MgZnTe2 (space group P-4m2) / PBEsol / lowest optical phonon at the zone centre (negative if imaginary): 52.90 cm⁻¹ / mean lattice thermal conductivity at 300 K: 9.737 W/(m K) / lattice thermal conductivity across the c axis at 300 K: 10.34 W/(m K) / lattice thermal conductivity along the c axis at 300 K: 8.528 W/(m K) / mean lattice thermal conductivity at 300 K with a single isotope of each element: 10.07 W/(m K)
rock-salt CaS (space group Fm-3m), at 3 GPa / GW (G₀W₀@LDA) / calculated band gap: 3.98 eV [experimental value: CaS (Fm-3m) at ambient pressure: band gap 4.41 eV]